{"formula": "NiB4O7", "sg": "Ama2", "xc": "Boltzmann equation in r²SCAN+U", "remark": "without scattering by spins", "κ_lat anisotropy ratio (max/min) at 300 K from BTE calculations using r2SCAN with a Hubbard U correction": 1.39, "smallest principal value of the lattice thermal conductivity tensor at 300 K from the Boltzmann transport equation with r²SCAN+U [W/m-K]": 17.44, "κ_l,avg at T = 300 K from r²SCAN+U [W/m-K]": 21.1}
{"formula": "Ni4Ta2O9", "sg": "P-3c1", "xc": "Boltzmann equation in r²SCAN+U", "remark": "without scattering by spins", "κ_lat anisotropy ratio (max/min) at 300 K from BTE calculations using r2SCAN with a Hubbard U correction": 1.01, "smallest principal value of the lattice thermal conductivity tensor at 300 K from the Boltzmann transport equation with r²SCAN+U [W/m-K]": 8.11, "κ_l,avg at T = 300 K from r²SCAN+U [W/m-K]": 8.20}
{"formula": "NaMnInF6", "sg": "P42nm", "xc": "Boltzmann equation in r²SCAN+U", "remark": "without scattering by spins", "κ_lat anisotropy ratio (max/min) at 300 K from BTE calculations using r2SCAN with a Hubbard U correction": 1.05, "smallest principal value of the lattice thermal conductivity tensor at 300 K from the Boltzmann transport equation with r²SCAN+U [W/m-K]": 3.25, "κ_l,avg at T = 300 K from r²SCAN+U [W/m-K]": 3.30}
{"formula": "Cu2Ge3O8", "sg": "C2/m", "xc": "Boltzmann equation in r²SCAN+U", "remark": "without scattering by spins", "κ_lat anisotropy ratio (max/min) at 300 K from BTE calculations using r2SCAN with a Hubbard U correction": 1.30, "smallest principal value of the lattice thermal conductivity tensor at 300 K from the Boltzmann transport equation with r²SCAN+U [W/m-K]": 9.51, "κ_l,avg at T = 300 K from r²SCAN+U [W/m-K]": 11.3}
{"formula": "InCr(BO3)2", "sg": "R-3", "xc": "Boltzmann equation in r²SCAN+U", "remark": "without scattering by spins", "κ_lat anisotropy ratio (max/min) at 300 K from BTE calculations using r2SCAN with a Hubbard U correction": 1.20, "smallest principal value of the lattice thermal conductivity tensor at 300 K from the Boltzmann transport equation with r²SCAN+U [W/m-K]": 18.71, "κ_l,avg at T = 300 K from r²SCAN+U [W/m-K]": 21.1}
{"formula": "perovskite GdTiO3", "xc": "Boltzmann equation in r²SCAN+U", "remark": "without scattering by spins", "κ_lat anisotropy ratio (max/min) at 300 K from BTE calculations using r2SCAN with a Hubbard U correction": 1.08, "smallest principal value of the lattice thermal conductivity tensor at 300 K from the Boltzmann transport equation with r²SCAN+U [W/m-K]": 6.32, "Tr(κ_ph)/3 at 300 K from the phonon Boltzmann equation at the r2SCAN+U level [W/m-K]": 6.52}
{"formula": "ilmenite-type CoMnO3", "xc": "Boltzmann equation in r²SCAN+U", "remark": "without scattering by spins", "κ_lat anisotropy ratio (max/min) at 300 K from BTE calculations using r2SCAN with a Hubbard U correction": 1.33, "smallest principal value of the lattice thermal conductivity tensor at 300 K from the Boltzmann transport equation with r²SCAN+U [W/m-K]": 15.11, "Tr(κ_ph)/3 at 300 K from the phonon Boltzmann equation at the r2SCAN+U level [W/m-K]": 18.42, "average κ_lat (r2SCAN+U, 300 K, grain size 20 nm) [W/m-K]": 5.6}
{"formula": "MgMnTi2O6", "sg": "R3", "xc": "Boltzmann equation in r²SCAN+U", "remark": "without scattering by spins", "κ_lat anisotropy ratio (max/min) at 300 K from BTE calculations using r2SCAN with a Hubbard U correction": 1.12, "smallest principal value of the lattice thermal conductivity tensor at 300 K from the Boltzmann transport equation with r²SCAN+U [W/m-K]": 7.62, "Tr(κ_ph)/3 at 300 K from the phonon Boltzmann equation at the r2SCAN+U level [W/m-K]": 8.25}
{"formula": "ZnNiP2O7", "sg": "P21/c", "xc": "Boltzmann equation in r²SCAN+U", "remark": "without scattering by spins", "κ_lat anisotropy ratio (max/min) at 300 K from BTE calculations using r2SCAN with a Hubbard U correction": 1.56, "r2SCAN+U phonon thermal conductivity at 300 K in the direction of poorest heat conduction [W/m-K]": 2.90, "Tr(κ_ph)/3 at 300 K from the phonon Boltzmann equation at the r2SCAN+U level [W/m-K]": 3.50}
{"formula": "Rb2Ni2(SO4)3", "sg": "P213", "case": "temperature: 300", "xc": "Boltzmann equation in r²SCAN+U", "κ_lat anisotropy ratio (max/min) at 300 K from BTE calculations using r2SCAN with a Hubbard U correction": 1.00, "mean fractional phonon linewidth ⟨Γ/ω⟩ at T = 300 K from r²SCAN+U [%]": 4.5, "fraction of the lattice thermal conductivity from wave-like tunneling at 300 K in r2SCAN with a Hubbard U correction [%]": 40}
{"formula": "nickel stannate", "sg": "R-3", "xc": "Boltzmann equation in r²SCAN+U", "remark": "without scattering by spins", "κ_lat anisotropy ratio (max/min) at 300 K from BTE calculations using r2SCAN with a Hubbard U correction": 1.06, "r2SCAN+U phonon thermal conductivity at 300 K in the direction of poorest heat conduction [W/m-K]": 13.7, "Tr(κ_ph)/3 at 300 K from the phonon Boltzmann equation at the r2SCAN+U level [W/m-K]": 13.98}
{"formula": "triclinic cobalt metavanadate", "xc": "Boltzmann equation in r²SCAN+U", "remark": "without scattering by spins", "κ_lat anisotropy ratio (max/min) at 300 K from BTE calculations using r2SCAN with a Hubbard U correction": 1.48, "smallest principal value of the lattice thermal conductivity tensor at 300 K from the Boltzmann transport equation with r²SCAN+U [W/m-K]": 3.74, "κ_l,avg at T = 300 K from r²SCAN+U [W/m-K]": 4.68}